{"formula": "Hf2Nb2CN3", "sg": "Pmmm, No. 47", "case": "on the lattice of Hf2Zr2CN3", "xc": "r2SCAN meta-GGA", "average DOS within approximately ±0.2 eV of the Fermi level [states/eV per atom]": 0.379}